{"formula": "Sc5Ni4Au", "sg": "P4/mmm", "xc": "r²SCAN", "density of states at the Fermi level with spin-orbit coupling [per eV per atom]": 0.73}
{"formula": "HfAgAuZn", "sg": "F-43m", "xc": "r²SCAN", "ωp [eV]": 4.93, "root mean square (RMS) electron velocity on the Fermi surface [×10⁵ m/s]": 7.04, "bulk resistivity × electron mean free path [×10⁻¹⁶ Ω m²]": 14.6}
{"formula": "Al3Ga6Mg", "sg": "P2_1/m, no. 11", "xc": "r²SCAN", "number of electrons in occupied 4s states per Ga atom": 1.2, "normalized first moment of the occupied Ga 4s projected density of states about EF [eV]": -5.56, "number of electrons in occupied 4p states per Ga atom": 2.1, "normalized first moment of the occupied Ga 4p projected density of states about EF [eV]": -4.20, "number of electrons in occupied 3p states per Al atom": 1.8, "normalized first moment of the occupied Al 3p projected density of states about EF [eV]": -4.97}
{"formula": "V6Rh5Ir", "sg": "C2/m", "case": "193Ir Mössbauer spectrum", "xc": "r²SCAN", "Ir isomer shift relative to Ir metal [mm/s]": 1.67}
{"formula": "Pt5Sn2", "sg": "P4/mmm, no. 123", "xc": "r²SCAN", "unscreened free-carrier plasma energy ħω_p [eV]": 3.02, "minimum unscreened plasma energy over polarizations [eV]": 2.88, "energy of the lowest plasmon mode [eV]": 20.04, "localised surface plasmon Q factor (−ε1/ε2) for 633 nm light": 0.20, "total solar absorptance of an opaque surface [%]": 37, "daylight transmittance of a 10 nm film [%]": 17}
{"formula": "Hf3ZrCo4", "sg": "R-3m", "xc": "r²SCAN", "density of states at the Fermi level with spin-orbit coupling [per eV per atom]": 0.38, "spin-orbit-corrected cohesive energy E_coh [eV per atom]": 5.67}
{"formula": "lithium orthotellurate", "sg": "R-3, no. 148", "xc": "r2SCAN + spin-orbit coupling", "energy separation of the spin-split valence bands [meV]": 0.00, "spin-splitting parameter α of the valence band [eV Å]": 0.00, "conduction-band spin splitting [meV]": 0.00, "k-linear conduction-band spin-splitting coefficient [eV Å]": 0.00}
{"formula": "half-Heusler magnesium silver antimonide", "case": "Mössbauer hyperfine parameters of 121Sb", "xc": "r2SCAN+rVV10", "δ(Sb) relative to InSb [mm/s]": 0.77, "quadrupole coupling eQV_zz at the Sb site [mm/s]": 0.00}
{"formula": "Co2Ge2Yb", "sg": "I4/mmm, no. 139", "xc": "r²SCAN", "unscreened free-carrier plasma energy ħω_p [eV]": 3.12, "minimum unscreened plasma energy over polarizations [eV]": 2.89, "localised surface plasmon Q factor (−ε1/ε2) for 633 nm light": 0.10, "total solar absorptance of an opaque surface [%]": 47, "daylight transmittance of a 10 nm film [%]": 40, "mean ε2 over 800–2500 nm (interband only, no Drude term)": 34}
{"formula": "BaF8Fe2", "sg": "C2, no. 5", "xc": "r2SCAN+U", "spacing between the uppermost valence band and the next one of like spin [eV]": 0.24}
{"formula": "B4Ir4Mg", "sg": "P4_2/n, no. 86", "xc": "r²SCAN", "bulk elastic modulus [GPa]": 230}
{"formula": "Ce4PbS8", "sg": "C2/m, no. 12", "xc": "r2SCAN+rVV10", "nearest-neighbour Ce–S distance [Å]": 2.71, "nearest-neighbour Pb–S distance [Å]": 2.94}